Calculated properties

When ordered ZnS0.8Te0.2 (space group No. 82) is calculated with r2SCAN, the lattice parameter a is 8.743 Å and the c-axis lattice parameter is 5.533 Å.